1. a-HfO2 (F coverage: 6.7 nm⁻²), MoO2Cl2 adsorbed, 1.19 nm² cell, gas at 10 Pa: transition-state theory on rev-vdW-DF2//r2SCAN+rVV10 (remark: not checked against measurements; includes a rearrangement of the surface; one patch of a glass that a learned potential made; the slab has a lower form) log₁₀ of the equilibrium fractional surface coverage of the undissociated molecule at 250 °C, reactions excluded -3.9
2. clean TiN(100), reaction Ru(EtCp)2 → C14H17Ru* + H* (by C-H scission, on the surface's metal atoms; Ru(EtCp)2 = bis(ethylcyclopentadienyl)ruthenium) at a full inhibitor layer of diethyl disulfide (bound by Et2S2 → 2 C2H5S*; 2.8 per nm²), less one molecule per cell,, 1.78 nm² cell, gas at 10 Pa: transition-state theory on rev-vdW-DF2//r2SCAN+rVV10 (remark: not checked against measurements; assumes that the H is carried off; other bonds change too; with estimated vibrations) common logarithm of the net per-site reaction rate in s⁻¹ at 150 °C, competition from other reactions ignored -17.4, common logarithm of the net per-site reaction rate in s⁻¹ at 250 °C, competition from other reactions ignored -14.4, common logarithm of the net per-site reaction rate in s⁻¹ at 350 °C, competition from other reactions ignored -12.2